| Crystal | Space group | Functional | Remark | Magnetic moment per atom [μB per atom] |
|---|---|---|---|---|
| Zn3Ti2N4 | P2_1/c | r2SCAN | - | 0.0 |
| NdTiTe3 | Pnma | r2SCAN+rVV10 | 4f moments left out | 0.2 |
| NaLiAlGe | P-3m1 | r2SCAN | - | 0.0 |
| Sc6Ir2B | P-62m | r2SCAN | - | 0.2 |
| Cu2FeRh3O7 | R3m | r2SCAN+U | the magnetic order is undecided | 0.0 |
| ZrW2B6 | R-3m | PBEsol | - | 0.0 |
| Ni2InAlO5 | P-1 | r2SCAN+U | the magnetic order is undecided | 0.2 |
| Rb2NiSe3 | I4/mmm | r2SCAN | - | 0.0 |
| GdPtSb | F-43m | r2SCAN | - | 0.0 |
| Zr2WRe3 | P6_3/mmc | PBEsol | - | 0.0 |
| ThCuAsSe | P21/c | HSEsol | - | 0.0 |
| K4MnGa3O8(OH)4 | P1 | r2SCAN | - | 0.0 |